Relaxed structures from a DFT study of the reaction N-GaCl2* + NH3 → N-GaCl(NH2)* + HCl (co-reactant's ligand exchange; following N-H* + GaCl3 → N-GaCl2* + HCl; the grafted Ga is bonded to one N and one NH2 of the surface) on GaN(10-10), with one NH2 on each top Ga and one H on each top N

They can include metastable forms, forms that only their symmetry keeps from distorting, and reference structures, such as a clean host or a free molecule. Many lattices were held, and may come from another functional. Learned potentials proposed many of the starting structures, and made any amorphous part.

A slab (2 Cl, 49 Ga, 38 H and 61 N atoms), relaxed in r2SCAN+rVV10 with the first 72 atoms held:
150
Lattice="10.8451 0 0 -4.9375 9.0948 0 0 0 30" pbc="T T F"
H 2.153 0.94 6
H 4.947 2.454 6.001
H 7.739 3.969 6
H -0.313 5.485 6.001
H 2.476 7.003 6
H 5.271 8.517 6.001
H 4.32 0.944 6.148
H 7.113 2.458 6.148
H -0.94 3.975 6.149
H 1.854 5.49 6.149
H 4.644 7.007 6.148
H -3.407 8.523 6.148
N 1.445 0.383 6.471
N 4.237 1.899 6.471
N 7.03 3.414 6.471
N -1.023 4.93 6.472
N 1.769 6.446 6.472
N 4.561 7.962 6.471
H 8.385 1.216 7.479
H 0.332 2.733 7.479
H 3.125 4.248 7.479
H 5.918 5.764 7.479
H -2.135 7.279 7.479
H 0.656 8.796 7.479
Ga 1.394 0.711 8.309
Ga 4.186 2.227 8.309
Ga 6.979 3.743 8.309
Ga -1.074 5.258 8.309
Ga 1.718 6.775 8.31
Ga 4.51 8.29 8.309
N 8.537 0.934 8.448
N 0.484 2.45 8.448
N 3.276 3.966 8.448
N 6.068 5.481 8.448
N -1.985 6.997 8.448
N 0.807 8.513 8.448
Ga 6.809 0.778 9.312
N 3.084 0.95 9.274
Ga -1.244 2.294 9.312
N 5.876 2.466 9.274
Ga 1.548 3.81 9.312
N 8.668 3.982 9.274
Ga 4.341 5.326 9.312
N 0.615 5.498 9.275
Ga -3.712 6.841 9.312
N 3.407 7.013 9.274
Ga -0.92 8.357 9.312
N 6.199 8.529 9.274
N 7.122 0.198 11.127
Ga 2.79 1.514 11.105
N -0.93 1.714 11.127
Ga 5.582 3.03 11.106
N 1.862 3.23 11.127
Ga 8.374 4.546 11.106
N 4.654 4.745 11.127
Ga 0.321 6.062 11.106
N -3.399 6.261 11.127
Ga 3.113 7.577 11.106
N -0.607 7.777 11.128
Ga 5.905 9.093 11.105
Ga 5.421 0.001 12.048
N 1.697 0.198 12.031
Ga 8.213 1.517 12.047
N 4.489 1.714 12.031
Ga 0.16 3.033 12.048
N 7.282 3.229 12.032
Ga 2.952 4.549 12.048
N -0.771 4.745 12.031
Ga 5.745 6.064 12.048
N 2.021 6.261 12.031
Ga -2.309 7.58 12.048
N 4.813 7.777 12.031
Ga 1.39 0.754 13.87
N 8.519 0.957 13.881
Ga 4.183 2.276 13.866
N 0.465 2.47 13.878
Ga 6.978 3.789 13.863
N 3.255 3.99 13.883
Ga -1.073 5.308 13.864
N 6.047 5.504 13.88
Ga 1.72 6.825 13.869
N -2.006 7.02 13.881
Ga 4.508 8.337 13.87
N 0.787 8.535 13.876
Ga 6.815 0.753 14.798
N 3.088 0.956 14.787
Ga -1.228 2.272 14.803
N 5.887 2.47 14.784
Ga 1.553 3.789 14.806
N 8.68 3.984 14.782
Ga 4.348 5.311 14.807
N 0.629 5.505 14.786
Ga 7.137 6.825 14.806
N 3.42 7.025 14.808
Ga -0.913 8.34 14.805
N 6.202 8.536 14.809
N 7.126 0.188 16.632
Ga 2.776 1.529 16.611
N -0.923 1.711 16.646
Ga 5.559 3.062 16.601
N 1.839 3.222 16.64
Ga -2.487 4.582 16.593
N 4.646 4.764 16.639
Ga 0.313 6.093 16.603
N 7.434 6.276 16.634
Ga 3.13 7.586 16.645
N -0.594 7.792 16.63
Ga 5.89 9.085 16.645
N 1.719 0.166 17.495
Ga 8.205 1.515 17.516
N 4.5 1.702 17.466
N 7.292 3.213 17.466
N -0.773 4.749 17.463
N 2.035 6.219 17.496
Ga 0.153 3.044 17.601
Ga 2.973 4.488 17.601
Ga 5.763 6.04 17.616
Ga -2.267 7.535 17.607
N 4.813 7.774 17.627
Ga 0.489 9.092 17.607
H 4.279 2.093 18.397
H 7.074 3.557 18.409
H -1.003 5.13 18.395
H 1.571 0.427 18.474
H 1.891 6.496 18.469
N 3.308 3.719 19.291
N 6.19 5.314 19.321
N -1.843 6.871 19.318
N 8.594 1.013 19.358
Ga 4.507 8.368 19.43
N 0.609 8.713 19.433
N 0.083 2.732 19.463
H 7.143 5.585 19.563
H -1.01 7.393 19.62
H 9.316 1.706 19.656
H 2.44 3.571 19.798
H 1.322 8.072 19.764
H 7.762 1.133 19.945
H 0.692 2.054 19.906
H 3.886 4.313 19.877
H 5.658 0.47 19.977
H 0.115 3.586 20.011
H -2.555 7.126 19.999
H 5.611 5.686 20.071
H 6.145 3.392 20.344
Cl 3.306 6.953 20.616
Cl -4.492 8.673 20.604
N 6.204 2.507 20.86
H 5.261 2.325 21.193
H 6.763 2.698 21.687

A slab (2 Cl, 49 Ga, 38 H and 61 N atoms), relaxed in r2SCAN+rVV10 with the first 72 atoms held:
150
Lattice="10.8451 0 0 -4.9375 9.0948 0 0 0 30" pbc="T T F"
H 2.153 0.94 6
H 4.947 2.454 6.001
H 7.739 3.969 6
H -0.313 5.485 6.001
H 2.476 7.003 6
H 5.271 8.517 6.001
H 4.32 0.944 6.148
H 7.113 2.458 6.148
H -0.94 3.975 6.149
H 1.854 5.49 6.149
H 4.644 7.007 6.148
H -3.407 8.523 6.148
N 1.445 0.383 6.471
N 4.237 1.899 6.471
N 7.03 3.414 6.471
N -1.023 4.93 6.472
N 1.769 6.446 6.472
N 4.561 7.962 6.471
H 8.385 1.216 7.479
H 0.332 2.733 7.479
H 3.125 4.248 7.479
H 5.918 5.764 7.479
H -2.135 7.279 7.479
H 0.656 8.796 7.479
Ga 1.394 0.711 8.309
Ga 4.186 2.227 8.309
Ga 6.979 3.743 8.309
Ga -1.074 5.258 8.309
Ga 1.718 6.775 8.31
Ga 4.51 8.29 8.309
N 8.537 0.934 8.448
N 0.484 2.45 8.448
N 3.276 3.966 8.448
N 6.068 5.481 8.448
N -1.985 6.997 8.448
N 0.807 8.513 8.448
Ga 6.809 0.778 9.312
N 3.084 0.95 9.274
Ga -1.244 2.294 9.312
N 5.876 2.466 9.274
Ga 1.548 3.81 9.312
N 8.668 3.982 9.274
Ga 4.341 5.326 9.312
N 0.615 5.498 9.275
Ga -3.712 6.841 9.312
N 3.407 7.013 9.274
Ga -0.92 8.357 9.312
N 6.199 8.529 9.274
N 7.122 0.198 11.127
Ga 2.79 1.514 11.105
N -0.93 1.714 11.127
Ga 5.582 3.03 11.106
N 1.862 3.23 11.127
Ga 8.374 4.546 11.106
N 4.654 4.745 11.127
Ga 0.321 6.062 11.106
N -3.399 6.261 11.127
Ga 3.113 7.577 11.106
N -0.607 7.777 11.128
Ga 5.905 9.093 11.105
Ga 5.421 0.001 12.048
N 1.697 0.198 12.031
Ga 8.213 1.517 12.047
N 4.489 1.714 12.031
Ga 0.16 3.033 12.048
N 7.282 3.229 12.032
Ga 2.952 4.549 12.048
N -0.771 4.745 12.031
Ga 5.745 6.064 12.048
N 2.021 6.261 12.031
Ga -2.309 7.58 12.048
N 4.813 7.777 12.031
Ga 1.39 0.752 13.869
N 8.516 0.954 13.884
Ga 4.184 2.276 13.866
N 0.466 2.467 13.877
Ga 6.979 3.785 13.863
N 3.256 3.988 13.88
Ga -1.072 5.304 13.864
N 6.047 5.499 13.876
Ga 1.722 6.823 13.869
N -2.009 7.015 13.876
Ga 4.509 8.336 13.871
N 0.788 8.534 13.879
Ga 6.815 0.75 14.809
N 3.091 0.954 14.787
Ga -1.227 2.268 14.802
N 5.888 2.468 14.789
Ga 1.557 3.783 14.804
N 8.682 3.98 14.782
Ga 4.349 5.308 14.806
N 0.632 5.5 14.781
Ga 7.135 6.818 14.802
N 3.421 7.024 14.808
Ga -0.918 8.336 14.795
N 6.205 8.532 14.808
Ga 2.786 1.519 16.612
N -0.918 1.702 16.64
Ga 5.565 3.062 16.606
N 1.852 3.211 16.638
Ga 8.36 4.568 16.595
N 4.641 4.756 16.634
Ga 0.315 6.088 16.596
N 7.425 6.258 16.627
Ga 3.134 7.584 16.646
N -0.613 7.78 16.616
Ga 5.895 9.077 16.646
N 7.12 0.186 16.653
N 1.732 0.152 17.5
Ga 8.214 1.514 17.529
N 4.51 1.695 17.471
N 7.294 3.209 17.479
N -0.76 4.731 17.455
N 2.035 6.221 17.488
Ga 0.163 3.025 17.593
Ga 2.964 4.495 17.6
Ga 5.753 6.031 17.617
Ga -2.28 7.507 17.595
N 4.817 7.772 17.627
Ga 0.478 9.058 17.603
H 4.339 2.042 18.423
H 7.117 3.594 18.419
H -0.941 5.119 18.392
H 1.865 6.533 18.449
H 1.57 0.406 18.478
N 3.305 3.834 19.338
N 6.095 5.256 19.313
N -1.9 6.756 19.286
N 8.628 1.016 19.359
N 0.133 2.69 19.45
Ga 4.501 8.358 19.438
N 0.51 8.587 19.414
H -2.647 6.109 19.54
H 9.38 1.695 19.617
H 2.554 3.204 19.613
H 5.285 4.689 19.565
H 0.079 7.678 19.568
H 0.678 1.945 19.872
H 1.413 8.554 19.872
H 7.827 1.224 19.996
H 0.262 3.524 20.013
H 3.29 4.579 20.032
H -1.883 7.447 20.031
H 6.2 5.935 20.064
H 5.575 1.358 20.642
H 6.046 2.936 20.619
Cl -4.462 8.602 20.579
Cl 3.251 7.028 20.662
N 6.328 2 20.898
H 6.389 2.004 21.911

A slab (2 Cl, 49 Ga, 38 H and 61 N atoms), relaxed in r2SCAN+rVV10 with the first 72 atoms held:
150
Lattice="10.8451 0 0 -4.9375 9.0948 0 0 0 30" pbc="T T F"
H 2.153 0.94 6
H 4.947 2.454 6.001
H 7.739 3.969 6
H -0.313 5.485 6.001
H 2.476 7.003 6
H 5.271 8.517 6.001
H 4.32 0.944 6.148
H 7.113 2.458 6.148
H -0.94 3.975 6.149
H 1.854 5.49 6.149
H 4.644 7.007 6.148
H -3.407 8.523 6.148
N 1.445 0.383 6.471
N 4.237 1.899 6.471
N 7.03 3.414 6.471
N -1.023 4.93 6.472
N 1.769 6.446 6.472
N 4.561 7.962 6.471
H 8.385 1.216 7.479
H 0.332 2.733 7.479
H 3.125 4.248 7.479
H 5.918 5.764 7.479
H -2.135 7.279 7.479
H 0.656 8.796 7.479
Ga 1.394 0.711 8.309
Ga 4.186 2.227 8.309
Ga 6.979 3.743 8.309
Ga -1.074 5.258 8.309
Ga 1.718 6.775 8.31
Ga 4.51 8.29 8.309
N 8.537 0.934 8.448
N 0.484 2.45 8.448
N 3.276 3.966 8.448
N 6.068 5.481 8.448
N -1.985 6.997 8.448
N 0.807 8.513 8.448
Ga 6.809 0.778 9.312
N 3.084 0.95 9.274
Ga -1.244 2.294 9.312
N 5.876 2.466 9.274
Ga 1.548 3.81 9.312
N 8.668 3.982 9.274
Ga 4.341 5.326 9.312
N 0.615 5.498 9.275
Ga -3.712 6.841 9.312
N 3.407 7.013 9.274
Ga -0.92 8.357 9.312
N 6.199 8.529 9.274
N 7.122 0.198 11.127
Ga 2.79 1.514 11.105
N -0.93 1.714 11.127
Ga 5.582 3.03 11.106
N 1.862 3.23 11.127
Ga 8.374 4.546 11.106
N 4.654 4.745 11.127
Ga 0.321 6.062 11.106
N -3.399 6.261 11.127
Ga 3.113 7.577 11.106
N -0.607 7.777 11.128
Ga 5.905 9.093 11.105
Ga 5.421 0.001 12.048
N 1.697 0.198 12.031
Ga 8.213 1.517 12.047
N 4.489 1.714 12.031
Ga 0.16 3.033 12.048
N 7.282 3.229 12.032
Ga 2.952 4.549 12.048
N -0.771 4.745 12.031
Ga 5.745 6.064 12.048
N 2.021 6.261 12.031
Ga -2.309 7.58 12.048
N 4.813 7.777 12.031
Ga 1.388 0.754 13.868
N 8.518 0.955 13.884
Ga 4.183 2.276 13.865
N 0.461 2.469 13.879
Ga 6.979 3.787 13.862
N 3.256 3.99 13.881
Ga -1.074 5.305 13.865
N 6.049 5.503 13.879
Ga 1.722 6.825 13.868
N -2.006 7.019 13.88
Ga 4.509 8.336 13.871
N 0.788 8.534 13.876
Ga 6.816 0.751 14.804
N 3.088 0.953 14.781
Ga -1.231 2.269 14.811
N 5.889 2.469 14.782
Ga 1.552 3.788 14.801
N 8.68 3.982 14.785
Ga 4.35 5.309 14.807
N 0.63 5.506 14.783
Ga 7.137 6.823 14.804
N 3.42 7.024 14.807
Ga -0.913 8.34 14.799
N 6.202 8.536 14.808
N 7.122 0.186 16.641
Ga 2.773 1.535 16.601
Ga 5.567 3.062 16.599
N 1.837 3.224 16.63
Ga 8.356 4.576 16.598
N 4.649 4.762 16.637
Ga 0.319 6.089 16.6
N -3.406 6.276 16.631
Ga 3.134 7.586 16.643
N -0.594 7.788 16.63
Ga 5.888 9.08 16.646
N 9.918 1.704 16.657
N 1.72 0.168 17.492
Ga 8.211 1.517 17.548
N 4.497 1.702 17.453
N 7.293 3.212 17.479
N -0.768 4.749 17.452
N 2.039 6.217 17.497
Ga 5.418 0.007 17.589
Ga 0.15 3.032 17.602
Ga 2.975 4.482 17.598
Ga 5.766 6.035 17.615
Ga -2.271 7.54 17.593
N 4.818 7.767 17.621
H 4.28 2.121 18.377
H 7.059 3.586 18.412
H -0.993 5.086 18.398
H 1.568 0.447 18.465
H 1.91 6.493 18.473
N 3.335 3.659 19.253
N 6.238 5.318 19.303
N -1.871 6.901 19.326
N 8.372 0.848 19.36
Ga 4.498 8.342 19.431
N 0.773 8.894 19.442
N 0.117 2.807 19.46
H 7.39 0.564 19.593
H 7.131 5.714 19.592
H -0.962 7.268 19.599
H 2.483 3.327 19.695
H 0.421 1.951 19.911
H 3.816 4.241 19.929
H 1.077 8.023 19.865
H 4.983 0.197 20.026
H 8.603 1.596 20.036
H 0.499 3.59 19.979
H 5.579 5.533 20.046
H -2.517 7.262 20.025
Cl 3.317 6.857 20.578
Cl -4.525 8.719 20.615
H -1.78 3.628 20.659
H 7.441 3.841 20.762
N 8.213 3.257 21.074
H 8.292 3.362 22.079

A slab (2 Cl, 49 Ga, 38 H and 61 N atoms), relaxed in r2SCAN+rVV10 with the first 72 atoms held:
150
Lattice="10.8451 0 0 -4.9375 9.0948 0 0 0 30" pbc="T T F"
H 2.153 0.94 6
H 4.947 2.454 6.001
H 7.739 3.969 6
H -0.313 5.485 6.001
H 2.476 7.002 6
H 5.27 8.517 6.001
H 4.32 0.944 6.148
H 7.113 2.458 6.148
H -0.94 3.975 6.149
H 1.854 5.49 6.149
H 4.644 7.007 6.148
H -3.407 8.523 6.148
N 1.445 0.383 6.471
N 4.237 1.899 6.471
N 7.03 3.414 6.471
N -1.023 4.93 6.472
N 1.769 6.446 6.472
N 4.561 7.962 6.471
H 8.385 1.216 7.479
H 0.332 2.733 7.479
H 3.125 4.248 7.479
H 5.918 5.764 7.479
H -2.136 7.279 7.479
H 0.656 8.796 7.479
Ga 1.394 0.711 8.309
Ga 4.186 2.227 8.309
Ga 6.978 3.742 8.309
Ga -1.074 5.258 8.31
Ga 1.718 6.775 8.31
Ga 4.51 8.29 8.309
N 8.537 0.934 8.448
N 0.484 2.45 8.448
N 3.276 3.966 8.448
N 6.068 5.481 8.448
N -1.985 6.997 8.448
N 0.807 8.513 8.448
Ga 6.809 0.778 9.312
N 3.084 0.95 9.274
Ga -1.244 2.294 9.312
N 5.876 2.466 9.274
Ga 1.548 3.81 9.312
N 8.668 3.982 9.274
Ga 4.341 5.326 9.312
N 0.615 5.498 9.275
Ga -3.712 6.842 9.312
N 3.407 7.013 9.274
Ga -0.92 8.357 9.312
N 6.199 8.529 9.274
N 7.122 0.198 11.128
Ga 2.79 1.514 11.105
N -0.93 1.714 11.127
Ga 5.582 3.03 11.106
N 1.862 3.23 11.127
Ga 8.374 4.546 11.106
N 4.654 4.746 11.127
Ga 0.321 6.062 11.106
N -3.399 6.261 11.127
Ga 3.113 7.577 11.106
N -0.607 7.777 11.128
Ga 5.905 9.093 11.105
Ga 5.421 0.001 12.048
N 1.697 0.198 12.031
Ga 8.213 1.517 12.047
N 4.49 1.714 12.031
Ga 0.16 3.033 12.048
N 7.282 3.229 12.032
Ga 2.952 4.549 12.048
N -0.771 4.745 12.031
Ga 5.744 6.064 12.048
N 2.021 6.261 12.031
Ga -2.309 7.58 12.048
N 4.813 7.777 12.031
Ga 1.39 0.754 13.868
N 8.52 0.956 13.88
Ga 4.181 2.276 13.865
N 0.465 2.469 13.878
Ga 6.978 3.788 13.862
N 3.255 3.99 13.884
Ga -1.073 5.307 13.864
N 6.048 5.503 13.88
Ga 1.721 6.824 13.869
N -2.006 7.02 13.88
Ga 4.509 8.336 13.871
N 0.788 8.534 13.876
Ga 6.816 0.752 14.797
N 3.088 0.956 14.786
Ga -1.229 2.271 14.804
N 5.886 2.47 14.785
Ga 1.552 3.787 14.806
N 8.68 3.983 14.782
Ga 4.349 5.31 14.808
N 0.63 5.504 14.785
Ga 7.138 6.823 14.806
N 3.421 7.024 14.809
Ga -0.913 8.34 14.804
N 6.203 8.535 14.807
N 7.127 0.189 16.632
Ga 2.778 1.529 16.611
N -0.923 1.71 16.646
Ga 5.559 3.062 16.602
N 1.84 3.221 16.639
Ga -2.486 4.581 16.593
N 4.646 4.764 16.641
Ga 0.313 6.093 16.602
N 7.435 6.275 16.634
Ga 3.132 7.586 16.646
N -0.594 7.792 16.628
Ga 5.893 9.084 16.643
N 1.72 0.166 17.494
Ga 8.205 1.517 17.516
N 4.501 1.701 17.468
N 7.292 3.214 17.468
N -0.772 4.749 17.462
N 2.035 6.22 17.494
Ga 0.153 3.043 17.6
Ga 2.972 4.488 17.599
Ga 5.765 6.04 17.617
Ga -2.266 7.535 17.607
N 4.814 7.776 17.627
Ga 0.49 9.091 17.606
H 4.282 2.092 18.399
H 7.073 3.561 18.409
H -1.002 5.129 18.394
H 1.571 0.427 18.472
H 1.889 6.495 18.468
N 3.299 3.725 19.294
N 6.198 5.315 19.321
N -1.838 6.872 19.317
N 8.587 1.016 19.362
Ga 4.512 8.375 19.429
N 0.614 8.701 19.429
N 0.083 2.735 19.463
H 7.147 5.598 19.566
H -1.002 7.391 19.614
H 9.297 1.715 19.669
H 2.423 3.559 19.782
H 1.333 8.065 19.756
H 7.748 1.118 19.942
H 0.683 2.05 19.908
H 3.847 4.336 19.892
H 5.653 0.456 19.98
H 0.13 3.591 20.006
H -2.546 7.128 20.001
H 5.611 5.675 20.07
H 6.141 3.396 20.358
Cl 3.314 6.959 20.616
Cl -4.486 8.682 20.6
N 6.075 2.488 20.83
H 5.081 2.356 21.001
H 6.507 2.601 21.742

A slab (2 Cl, 49 Ga, 35 H and 60 N atoms), relaxed in r2SCAN+rVV10 with the first 72 atoms held:
146
Lattice="10.8451 0 0 -4.9375 9.0948 0 0 0 30" pbc="T T F"
H 2.153 0.94 6
H 4.947 2.454 6.001
H 7.739 3.969 6
H -0.313 5.485 6.001
H 2.476 7.002 6
H 5.27 8.517 6.001
H 4.32 0.944 6.148
H 7.113 2.458 6.148
H -0.94 3.975 6.149
H 1.854 5.49 6.149
H 4.644 7.007 6.148
H -3.407 8.523 6.148
N 1.445 0.383 6.471
N 4.237 1.899 6.471
N 7.03 3.414 6.471
N -1.023 4.93 6.472
N 1.769 6.446 6.472
N 4.561 7.962 6.471
H 8.385 1.216 7.479
H 0.332 2.733 7.479
H 3.125 4.248 7.479
H 5.918 5.764 7.479
H -2.136 7.279 7.479
H 0.656 8.796 7.479
Ga 1.394 0.711 8.309
Ga 4.186 2.227 8.309
Ga 6.978 3.742 8.309
Ga -1.074 5.258 8.31
Ga 1.718 6.775 8.31
Ga 4.51 8.29 8.309
N 8.537 0.934 8.448
N 0.484 2.45 8.448
N 3.276 3.966 8.448
N 6.068 5.481 8.448
N -1.985 6.997 8.448
N 0.807 8.513 8.448
Ga 6.809 0.778 9.312
N 3.084 0.95 9.274
Ga -1.244 2.294 9.312
N 5.876 2.466 9.274
Ga 1.548 3.81 9.312
N 8.668 3.982 9.274
Ga 4.341 5.326 9.312
N 0.615 5.498 9.275
Ga -3.712 6.842 9.312
N 3.407 7.013 9.274
Ga -0.92 8.357 9.312
N 6.199 8.529 9.274
N 7.122 0.198 11.128
Ga 2.79 1.514 11.105
N -0.93 1.714 11.127
Ga 5.582 3.03 11.106
N 1.862 3.23 11.127
Ga 8.374 4.546 11.106
N 4.654 4.746 11.127
Ga 0.321 6.062 11.106
N -3.399 6.261 11.127
Ga 3.113 7.577 11.106
N -0.607 7.777 11.128
Ga 5.905 9.093 11.105
Ga 5.421 0.001 12.048
N 1.697 0.198 12.031
Ga 8.213 1.517 12.047
N 4.49 1.714 12.031
Ga 0.16 3.033 12.048
N 7.282 3.229 12.032
Ga 2.952 4.549 12.048
N -0.771 4.745 12.031
Ga 5.744 6.064 12.048
N 2.021 6.261 12.031
Ga -2.309 7.58 12.048
N 4.813 7.777 12.031
Ga 1.394 0.759 13.865
N 8.52 0.956 13.882
Ga 4.187 2.276 13.869
N 0.464 2.473 13.879
Ga 6.981 3.789 13.864
N 3.254 3.986 13.881
Ga -1.072 5.305 13.869
N 6.051 5.504 13.878
Ga 1.717 6.826 13.865
N -1.999 7.021 13.881
Ga 4.512 8.336 13.868
N 0.789 8.539 13.879
Ga 6.821 0.756 14.807
N 3.092 0.958 14.79
Ga -1.232 2.273 14.808
N 5.894 2.473 14.792
Ga 1.551 3.791 14.808
N 8.677 3.984 14.794
Ga 4.346 5.306 14.795
N 0.628 5.509 14.791
Ga -3.7 6.827 14.797
N 3.416 7.02 14.79
Ga -0.909 8.343 14.807
N -4.632 8.538 14.791
Ga 10.823 0.009 16.622
N 7.114 0.198 16.642
Ga 2.765 1.534 16.609
N -0.921 1.725 16.643
Ga 5.584 3.046 16.614
N 1.841 3.229 16.641
Ga -2.476 4.559 16.616
N 4.655 4.74 16.627
Ga 0.324 6.101 16.61
N -3.391 6.26 16.628
Ga 3.126 7.604 16.621
N -0.592 7.798 16.64
N 1.713 0.164 17.492
N 4.482 1.717 17.469
N 7.313 3.182 17.526
N -0.762 4.759 17.47
Ga 5.742 6.075 17.498
N 2.048 6.233 17.491
N 4.815 7.783 17.515
Ga 5.427 0.017 17.611
Ga 8.256 1.445 17.592
Ga 0.151 3.041 17.612
Ga 2.97 4.497 17.599
Ga -2.269 7.542 17.601
H 4.332 2.092 18.414
H -0.996 5.088 18.416
H 1.542 0.429 18.467
H 7.139 3.501 18.483
H 1.919 6.52 18.466
N 3.328 3.845 19.332
N -1.922 6.885 19.334
N 8.641 0.73 19.351
N 5.764 6.032 19.415
N 0.083 2.752 19.458
Ga 4.703 7.987 19.467
N 0.765 9.006 19.457
H 2.586 3.199 19.6
H -0.975 7.15 19.603
H 7.742 0.635 19.835
H 9.209 1.432 19.839
H 5.246 5.269 19.843
H 6.687 6.051 19.843
H 0.515 1.947 19.899
H 1.205 8.204 19.896
H 4.894 0.168 20.012
H 0.305 3.57 20.015
H 3.284 4.583 20.033
H -2.515 7.326 20.034
Cl 3.083 7.007 20.693
Cl -4.438 8.813 20.691

A slab (1 Cl, 49 Ga, 37 H and 61 N atoms), relaxed in r2SCAN+rVV10 with the first 72 atoms held:
148
Lattice="10.8451 0 0 -4.9375 9.0948 0 0 0 30" pbc="T T F"
H 2.153 0.94 6
H 4.947 2.454 6.001
H 7.739 3.969 6
H -0.313 5.485 6.001
H 2.476 7.003 6
H 5.271 8.517 6.001
H 4.32 0.944 6.148
H 7.113 2.458 6.148
H -0.94 3.975 6.149
H 1.854 5.49 6.149
H 4.644 7.007 6.148
H -3.407 8.523 6.148
N 1.445 0.383 6.471
N 4.237 1.899 6.471
N 7.03 3.414 6.471
N -1.023 4.93 6.472
N 1.769 6.446 6.472
N 4.561 7.962 6.471
H 8.385 1.216 7.479
H 0.332 2.733 7.479
H 3.125 4.248 7.479
H 5.918 5.764 7.479
H -2.135 7.279 7.479
H 0.656 8.796 7.479
Ga 1.394 0.711 8.309
Ga 4.186 2.227 8.309
Ga 6.979 3.743 8.309
Ga -1.074 5.258 8.309
Ga 1.718 6.775 8.31
Ga 4.51 8.29 8.309
N 8.537 0.934 8.448
N 0.484 2.45 8.448
N 3.276 3.966 8.448
N 6.068 5.481 8.448
N -1.985 6.997 8.448
N 0.807 8.513 8.448
Ga 6.809 0.778 9.312
N 3.084 0.95 9.274
Ga -1.244 2.294 9.312
N 5.876 2.466 9.274
Ga 1.548 3.81 9.312
N 8.668 3.982 9.274
Ga 4.341 5.326 9.312
N 0.615 5.498 9.275
Ga -3.712 6.841 9.312
N 3.407 7.013 9.274
Ga -0.92 8.357 9.312
N 6.199 8.529 9.274
N 7.122 0.198 11.127
Ga 2.79 1.514 11.105
N -0.93 1.714 11.127
Ga 5.582 3.03 11.106
N 1.862 3.23 11.127
Ga 8.374 4.546 11.106
N 4.654 4.745 11.127
Ga 0.321 6.062 11.106
N -3.399 6.261 11.127
Ga 3.113 7.577 11.106
N -0.607 7.777 11.128
Ga 5.905 9.093 11.105
Ga 5.421 0.001 12.048
N 1.697 0.198 12.031
Ga 8.213 1.517 12.047
N 4.489 1.714 12.031
Ga 0.16 3.033 12.048
N 7.282 3.229 12.032
Ga 2.952 4.549 12.048
N -0.771 4.745 12.031
Ga 5.745 6.064 12.048
N 2.021 6.261 12.031
Ga -2.309 7.58 12.048
N 4.813 7.777 12.031
Ga 1.389 0.753 13.869
N 8.521 0.956 13.882
Ga 4.181 2.275 13.865
N 0.467 2.471 13.879
Ga 6.98 3.787 13.862
N 3.253 3.988 13.881
Ga -1.073 5.306 13.865
N 6.052 5.502 13.877
Ga 1.718 6.824 13.867
N -2.003 7.021 13.882
Ga 4.512 8.336 13.869
N 0.787 8.535 13.878
Ga 6.819 0.75 14.8
N 3.088 0.955 14.791
Ga -1.227 2.27 14.806
N 5.887 2.466 14.782
Ga 1.552 3.79 14.807
N 8.681 3.981 14.785
Ga 4.35 5.31 14.798
N 0.627 5.506 14.789
Ga 7.139 6.823 14.806
N 3.419 7.022 14.793
Ga -0.911 8.341 14.807
N 6.205 8.534 14.807
N 7.129 0.186 16.637
Ga 2.764 1.531 16.609
N -0.916 1.706 16.645
Ga 5.571 3.067 16.594
N 1.843 3.228 16.646
Ga 8.361 4.573 16.599
N 4.652 4.761 16.625
Ga 0.318 6.091 16.61
N -3.4 6.273 16.634
Ga 3.134 7.579 16.628
N -0.589 7.796 16.64
Ga 5.884 9.072 16.648
N 1.717 0.163 17.5
Ga 8.221 1.508 17.528
N 4.491 1.708 17.457
N 7.295 3.204 17.475
N -0.767 4.741 17.466
N 2.036 6.224 17.485
Ga 5.442 0.006 17.606
Ga 0.154 3.03 17.609
Ga 2.98 4.502 17.589
Ga 5.766 6.041 17.608
Ga -2.266 7.538 17.599
N 4.812 7.76 17.599
H 4.328 2.044 18.409
H 7.062 3.569 18.411
H -1.001 5.09 18.406
H 1.548 0.42 18.476
H 1.929 6.52 18.463
N 6.188 5.275 19.291
N -1.858 6.879 19.32
N 8.55 0.95 19.358
N 3.308 4.117 19.399
Ga 4.413 8.252 19.431
N 0.121 2.721 19.463
N 0.826 8.979 19.451
H 4.271 3.901 19.638
H 7.118 5.575 19.582
H -0.934 7.198 19.602
H 7.639 0.917 19.829
H 9.178 1.65 19.775
H 2.685 3.45 19.839
H 1.376 8.191 19.799
H 0.603 1.932 19.882
H 0.324 3.544 20.021
H 5.566 5.549 20.046
H -2.499 7.219 20.033
H 0.002 9.084 20.033
H 3.302 6.112 20.12
N 3.168 7.121 20.246
Cl -4.552 8.624 20.603
H 3.104 7.286 21.247
